Simulation summary

At the sX-LDA level, Zn2STe (space group P3m1) shows a calculated band gap of 0.9 eV. In experiments on ZnS0.5Te0.5 (alloy), the band gap is 2.36 eV.